First-principles data

| Crystal | Space group | Case | Theory | Remark | Result |
|---|---|---|---|---|---|
| α-cristobalite SiO<sub>2</sub>(101) slab bearing 4.9 single silanols (≡Si-OH) per square nanometer of surface | - | gain peak (mostly the O-H stretch of OH bonded to Si) in the infrared difference spectrum (after less before, reacting groups only, field normal to the surface, 20 cm-1 line width) of the step O-SiMe3* + AlMe3 → O-AlMe2* + SiMe4 (earlier: SiMe3(NMe2) binds at O-H and loses NMe2 as HNMe2), cell area 1.6 nm² | r2SCAN+rVV10 | such values missed their lab check in r2SCAN+rVV10; the product may have lower forms | ν̃_harm 3777 cm-1 |
| H-terminated Si(100)-(2×1) (one H per dimer atom) | - | gain peak (mostly the umbrella of CH3 bonded to C) in the infrared difference spectrum (after less before, reacting groups only, field normal to the surface, 20 cm-1 line width) of the step Si-H* + Ir(acac)3 → Si-Ir(acac)2* + Hacac, cell area 1.2 nm² | r2SCAN+rVV10 | the product may have lower forms | ν̃_harm 1373 cm-1 |
| wurtzite GaN | P63mc | B on Ga's site next to Li on Ga's site, charge -1, C1 symmetry, local vibrational mode: the 8th highest of 9, in a phonon gap | r2SCAN meta-GGA | its lab check passed, but had no case like this | ν<sub>harm</sub> 403 cm-1; ω<sub>harm</sub> (⁶Li substituted for ⁷Li at the defect Li) 411 cm-1 |
| polar orthorhombic hafnia | #29 | oxygen-titanium pair (O<sub>i</sub>–Ti<sub>Hf</sub>), charge +2, at a 3-fold site of O, C1 symmetry, local vibrational mode: the 2nd highest of 2, mainly a stretch of O-O | r2SCAN meta-GGA | its lab check passed, but had no case like this | ν<sub>harm</sub> 882 cm-1; harmonic frequency with ¹⁸O replacing ¹⁶O at both O sites of the defect 857 cm-1; harmonic wavenumber after ¹⁶O → ¹⁸O isotope substitution at an O site 1.48 Å from the defect O atom 858 cm-1 |
| pristine amorphous InGaZnO<sub>4</sub> | - | band of the antisymmetric Zn-O stretch of O bonded to Al and two Zn (one mode per cell) at the reacting site after the step AlMe2* → AlMe* + Me* (earlier: AlMe3 monomer dissociates at its bond to Me), cell area 1.2 nm² | rev-vdW-DF2 | such values missed their lab check in r2SCAN+rVV10; one small patch, and a learned potential made the glass; the product may have lower forms | ν̃_harm 472 cm-1 |